DFT results

Crystal & Case & Theory & Remark & Result \\
\hline
cubic SrTiO3 (Pm-3m) with Ta on 6.25% of the Ti sites (1.0×10²¹ cm⁻³) & periodic array of neutral dopants, at the undoped r2SCAN lattice, no spin-orbit coupling & LAK on r²SCAN geometries & not checked against measurements; forms that distort the whole host were lower & E$_{F}$ − E$_{C}$ 0.152 eV \\
C2/m β-Ga$_{2}$O$_{3}$ with 8.33% Ta-for-Ga substitution (3.2×10²¹ dopants per cm³) & neutral dopant in a periodic supercell, site coordinated by 6 O, undoped r2SCAN lattice parameters, C$_{s}$ site symmetry, without SOC & TASK on r²SCAN geometries & not checked against measurements; dopant states pin the Fermi level, so the carrier count is an estimate & E$_{F}$ − E$_{C}$ 1.193 eV \\
MgZnO$_{2}$ (Pmc2₁) with 6.25% Cl substitution for O (2.6×10²¹ cm⁻³) & ordered alloy, periodic array of neutral dopants, site beside 2 Mg and 2 Zn, at the undoped r2SCAN lattice, site symmetry m, no spin-orbit coupling & HSE06 on r²SCAN geometries & not checked against measurements; another form is close in energy, and other methods may prefer it & Fermi energy referenced to the CBM (RBA, dopant-free host, same electron density) 1.589 eV; electronic density of states at E$_{F}$ from the undoped band structure, rigidly filled with the same number of conduction electrons 3.3e+21 per eV per cm³ \\
ZnO:La (P6₃mc) with [La] = 5.9×10²⁰ cm⁻³ (1.39% of Zn sites) & periodically repeated neutral dopants, lattice constants fixed at the undoped r2SCAN values, no SOC & DFT-r2SCAN & not checked against measurements & electron Fermi energy (E$_{F}$ − E$_{c}$) with the donors replaced by host atoms and their electrons compensated by jellium 0.872 eV \\
ZnO (space group P63mc) doped with 1.2×10²¹ cm⁻³ Ce (2.78% of the Zn sublattice) & neutral dopants repeated periodically, r2SCAN lattice constants of the undoped host, site symmetry m (C$_{s}$), SOC neglected & HSE06 on r²SCAN geometries & not checked against measurements; another form is close in energy, and other methods may prefer it & electron Fermi energy (E$_{F}$ − E$_{c}$) with the donors replaced by host atoms and their electrons compensated by jellium 1.214 eV \\
ZnO (space group P63mc) doped with 1.2×10²¹ cm⁻³ V (2.78% of the Zn sublattice) & periodically repeated neutral dopants, lattice constants fixed at the undoped r2SCAN values, no SOC & HSE06 on r²SCAN geometries & not checked against measurements & Fermi energy referenced to the CBM (RBA, dopant-free host, same electron density) 1.175 eV; electronic density of states at E$_{F}$ from the undoped band structure, rigidly filled with the same number of conduction electrons 1.9e+21 per eV per cm³ \\
AlAs (F-43m) with 6.25% of the As atoms replaced by Se (1.4×10²¹ cm⁻³) & periodically repeated neutral dopants, lattice constants fixed at the undoped r2SCAN values, no SOC & HSE06 on r²SCAN geometries & not checked against measurements & electron Fermi energy (E$_{F}$ − E$_{c}$) with the donors replaced by host atoms and their electrons compensated by jellium 0.514 eV \\
ZnTe (F-43m) with I on 1.56% of the Te sites (2.8×10²⁰ cm⁻³) & periodic array of neutral dopants, at the undoped r2SCAN+rVV10 lattice, no spin-orbit coupling & DFT-r2SCAN & not checked against measurements & Fermi energy referenced to the CBM (RBA, dopant-free host, same electron density) 0.485 eV; electronic density of states at E$_{F}$ from the undoped band structure, rigidly filled with the same number of conduction electrons 2.6e+21 per eV per cm³ \\
heavily doped InSb (F-43m) with 3.12% substitution of In by Sn ([Sn] = 4.5×10²⁰ cm⁻³) & neutral dopant repeated periodically, cell clamped at the dopant-free r2SCAN+rVV10 lattice, SO coupling ignored & HSE06 on r²SCAN geometries & not checked against measurements & Fermi energy referenced to the CBM (RBA, dopant-free host, same electron density) 0.979 eV; electronic density of states at E$_{F}$ from the undoped band structure, rigidly filled with the same number of conduction electrons 2.5e+21 per eV per cm³ \\
substitutionally Ta-doped Zn$_{2}$SnO$_{4}$ (P$_{4122}$) (12.5% of Sn sites, 1.5×10²¹ cm⁻³) & periodically repeated neutral dopants, lattice constants fixed at the undoped r2SCAN values, no SOC & HSE06 on r²SCAN geometries & not checked against measurements & Fermi energy referenced to the CBM (RBA, dopant-free host, same electron density) 1.385 eV; electronic density of states at E$_{F}$ from the undoped band structure, rigidly filled with the same number of conduction electrons 2.2e+21 per eV per cm³ \\
InGaZnO4 (R3m) with Nb on 6.25% of the In sites (7.7×10²⁰ cm⁻³) & crystal with Ga and Zn in separate layers, periodic array of neutral dopants, at the undoped r2SCAN lattice, site symmetry 3m, no spin-orbit coupling & LAK on r²SCAN geometries & not checked against measurements; another form is close in energy, and other methods may prefer it & E$_{F}$ − E$_{C}$ 0.973 eV \\
α-Ga$_{2}$O$_{3}$ (R-3c) doped with Si on 1.56% of the Ga sites (6.5×10²⁰ cm⁻³) & periodically repeated neutral dopants, lattice constants fixed at the undoped r2SCAN values, no SOC & DFT-r2SCAN & not checked against measurements & electron Fermi energy (E$_{F}$ − E$_{c}$) with the donors replaced by host atoms and their electrons compensated by jellium 0.885 eV \\
heavily doped BP (F-43m) with 1.56% substitution of P by S ([S] = 6.7×10²⁰ cm⁻³) & periodically repeated neutral dopants, lattice constants fixed at the undoped r2SCAN values, no SOC & LAK on r²SCAN geometries & not checked against measurements & Fermi energy referenced to the CBM (RBA, dopant-free host, same electron density) 0.188 eV; electronic density of states at E$_{F}$ from the undoped band structure, rigidly filled with the same number of conduction electrons 5.4e+21 per eV per cm³ \\
tungsten-doped Zn$_{2}$SnO$_{4}$ (P$_{4122}$) with W substituting on 3.12% of Zn sites (7.7×10²⁰ cm⁻³) & ordered array of neutral impurities, 6 nearest-neighbor O, pure host's r2SCAN lattice, local symmetry 2, spin-orbit coupling neglected & DFT-r2SCAN & not checked against measurements & electron Fermi energy (E$_{F}$ − E$_{c}$) with the donors replaced by host atoms and their electrons compensated by jellium 0.969 eV \\
3C-SiC crystal (F-43m) with 1.5×10²¹ selenium atoms per cubic centimeter incorporated on 3.12% of its silicon sites & neutral dopant in a -43m configuration, repeated periodically, cell clamped at the dopant-free r2SCAN lattice, SO coupling ignored & HSE06 on r²SCAN geometries & not checked against measurements; another form is close in energy, and other methods may prefer it & electron Fermi energy (E$_{F}$ − E$_{c}$) with the donors replaced by host atoms and their electrons compensated by jellium 1.010 eV \\
InN:Sn (P6₃mc) with [Sn] = 8.9×10²⁰ cm⁻³ (2.78% of In sites) & periodically repeated neutral dopants, lattice constants fixed at the undoped r2SCAN values, no SOC & LAK on r²SCAN geometries & not checked against measurements & electron Fermi energy (E$_{F}$ − E$_{c}$) with the donors replaced by host atoms and their electrons compensated by jellium 1.523 eV \\
GaAlAs2 (P-4m2) with Si on 6.25% of the Ga sites (6.8×10²⁰ cm⁻³) & ordered alloy, periodic array of neutral dopants, at the undoped r2SCAN lattice, no spin-orbit coupling & LAK on r²SCAN geometries & not checked against measurements; the sampled k-points may miss some valleys & electron Fermi energy (E$_{F}$ − E$_{c}$) with the donors replaced by host atoms and their electrons compensated by jellium 0.388 eV \\
H-doped α-Ga$_{2}$O$_{3}$ (R-3c) with 2.08% of the O sites substituted (1.3×10²¹ cm⁻³) & periodically repeated neutral dopants, lattice constants fixed at the undoped r2SCAN values, no SOC & LAK on r²SCAN geometries & not checked against measurements & Fermi energy referenced to the CBM (RBA, dopant-free host, same electron density) 1.258 eV; electronic density of states at E$_{F}$ from the undoped band structure, rigidly filled with the same number of conduction electrons 2e+21 per eV per cm³ \\
heavily doped β-Ga$_{2}$O$_{3}$ (C2/m) in which Nb occupies 1.67% of the Ga positions (N_Nb = 6.3×10²⁰ cm⁻³) & neutral dopant in a periodic supercell, site coordinated by 6 O, undoped r2SCAN lattice parameters, C$_{s}$ site symmetry, without SOC & LAK on r²SCAN geometries & not checked against measurements; dopant states pin the Fermi level, so the carrier count is an estimate & E$_{F}$ − E$_{C}$ 0.671 eV \\
Ta-doped α-Ga$_{2}$O$_{3}$ (R-3c) with 6.25% of the Ga sites substituted (2.6×10²¹ cm⁻³) & periodically repeated neutral dopants, lattice constants fixed at the undoped r2SCAN values, no SOC & TASK on r²SCAN geometries & not checked against measurements; the band is ill-defined, so it's taken as rigid; dopant states pin the Fermi level, so the carrier count is an estimate & E$_{F}$ − E$_{C}$ 0.478 eV \\
In2O3 (Ia-3) with Ta on 1.56% of the In sites (4.8×10²⁰ cm⁻³) & periodic array of neutral dopants, site beside 6 O, at the undoped r2SCAN lattice, site symmetry 2, no spin-orbit coupling & LAK on r²SCAN geometries & not checked against measurements; another form is close in energy, and other methods may prefer it & E$_{F}$ − E$_{C}$ 1.152 eV \\
ZnO:B (P6₃mc) with [B] = 5.9×10²⁰ cm⁻³ (1.39% of Zn sites) & periodically repeated neutral dopants, lattice constants fixed at the undoped r2SCAN values, no SOC & LAK on r²SCAN geometries & not checked against measurements & electron Fermi energy (E$_{F}$ − E$_{c}$) with the donors replaced by host atoms and their electrons compensated by jellium 0.836 eV \\
antimony-doped diamond (Fd-3m, 3.12% of C sites substituted, 5.5×10²¹ cm⁻³) & periodically repeated neutral dopants, lattice constants fixed at the undoped r2SCAN values, no SOC & TASK on r²SCAN geometries & not checked against measurements & Fermi energy referenced to the CBM (RBA, dopant-free host, same electron density) 0.674 eV; electronic density of states at E$_{F}$ from the undoped band structure, rigidly filled with the same number of conduction electrons 1.4e+22 per eV per cm³ \\
wurtzite CdS (P63mc) with Ga on 2.78% of the Cd sites (5.5×10²⁰ cm⁻³) & periodic array of neutral dopants, at the undoped r2SCAN+rVV10 lattice, no spin-orbit coupling & TASK on r²SCAN geometries & not checked against measurements & Fermi energy referenced to the CBM (RBA, dopant-free host, same electron density) 0.822 eV; electronic density of states at E$_{F}$ from the undoped band structure, rigidly filled with the same number of conduction electrons 1.3e+21 per eV per cm³ \\
B-doped InGaZnO$_{4}$ (R3m, 11.1% of Zn sites substituted, 1.4×10²¹ cm⁻³) & Ga/Zn layer-ordered crystal, periodic neutral dopants on C$_{s}$ sites, pristine r2SCAN cell, no SOC & DFT-r2SCAN & not checked against measurements; another form is close in energy, and other methods may prefer it & E$_{F}$ − E$_{C}$ 1.321 eV \\
GaSb (F-43m) with 6.25% of the Sb atoms replaced by S (1.1×10²¹ cm⁻³) & neutral dopant repeated periodically, cell clamped at the dopant-free r2SCAN+rVV10 lattice, SO coupling ignored & LAK on r²SCAN geometries & not checked against measurements & Fermi energy referenced to the CBM (RBA, dopant-free host, same electron density) 0.571 eV; electronic density of states at E$_{F}$ from the undoped band structure, rigidly filled with the same number of conduction electrons 6.7e+21 per eV per cm³ \\
substitutionally Sb-doped Zn$_{2}$SnO$_{4}$ (P$_{4122}$) (6.25% of Zn sites, 1.5×10²¹ cm⁻³) & ordered array of neutral impurities, 4 nearest-neighbor O, pure host's r2SCAN lattice, local symmetry 2, spin-orbit coupling neglected & LAK on r²SCAN geometries & not checked against measurements; the Fermi level is uncertain & E$_{F}$ − E$_{C}$ 0.859 eV \\
InAlP$_{2}$ (P-4m2) with 6.25% S substitution for P (1.4×10²¹ cm⁻³) & ordered alloy, periodically repeated neutral dopants, lattice constants fixed at the undoped r2SCAN values, no SOC & TASK on r²SCAN geometries & not checked against measurements; the sampled k-points may miss some valleys & electron Fermi energy (E$_{F}$ − E$_{c}$) with the donors replaced by host atoms and their electrons compensated by jellium 0.306 eV \\
P42/mnm SnO$_{2}$ containing 5.7×10²⁰ As atoms/cm³ in place of 2.08% of the Sn atoms & periodically repeated neutral dopants, lattice constants fixed at the undoped r2SCAN values, no SOC & LAK on r²SCAN geometries & not checked against measurements & E$_{F}$ − E$_{C}$ 0.810 eV \\
wurtzite CdSe, space group P6₃mc (No. 186), doped with Cl at 2.78% of the Se sites (4.9×10^20 cm^-3) & neutral dopant repeated periodically, cell clamped at the dopant-free r2SCAN+rVV10 lattice, SO coupling ignored & HSE06 on r²SCAN geometries & not checked against measurements & E$_{F}$ − E$_{C}$ 1.095 eV \\
2H-WSe2 (P63/mmc) with Br on 2.08% of the Se sites (6.7×10²⁰ cm⁻³) & bulk layered crystal, periodic array of neutral dopants, at the undoped r2SCAN+rVV10 lattice, no spin-orbit coupling & LAK on r²SCAN+rVV10 geometries & not checked against measurements & Fermi energy referenced to the CBM (RBA, dopant-free host, same electron density) 0.160 eV; electronic density of states at E$_{F}$ from the undoped band structure, rigidly filled with the same number of conduction electrons 6.8e+21 per eV per cm³ \\
InN (space group P63mc) doped with 2.0×10²¹ cm⁻³ Ge (6.25% of the In sublattice) & periodically repeated neutral dopants, lattice constants fixed at the undoped r2SCAN values, no SOC & HSE06 on r²SCAN geometries & not checked against measurements & Fermi energy referenced to the CBM (RBA, dopant-free host, same electron density) 2.099 eV; electronic density of states at E$_{F}$ from the undoped band structure, rigidly filled with the same number of conduction electrons 2.7e+21 per eV per cm³ \\